First-principles data

| Compound | Case | Method | Remark | Result |
|---|---|---|---|---|
| rutile-phase TiO₂ containing 2 Lu in place of Ti and 1 vacant O site per 12 formula units | lowest arrangement found, stress-free, space group Pm, the ideal rutile cell's axes a ≤ b | PBEsol on r2SCAN+rVV10 geometries | not checked against measurements; the rutile cell can't hold a distortion that may lower it | mean Born effective charge Z*aa of Lu 4.09 e; mean lutetium dynamical effective charge along the b axis 4.09 e; mean Z*cc(Lu) 4.93 e; mean Born effective charge Z*aa of Ti 5.47 e; mean titanium dynamical effective charge along the b axis 5.47 e; mean Z*cc(Ti) 6.28 e |
| peroxide defect formed by hole self-trapping (charge state +2) in amorphous In-Ga-Zn-O (In:Ga:Zn = 4:1:1) | on atoms within a few Å of an O site at the top of the valence band, originally bonded to Ga at 1.83 Å, Zn at 1.94 Å, Zn at 2.10 Å, In at 2.17 Å | hybrid DFT (HSE06) | a learned potential made the glass; not checked against measurements, and a related check on crystals missed; one site in one model | (2+/0) transition level below the conduction band 1.31 eV; (2+/0) transition level above the valence band 0.89 eV |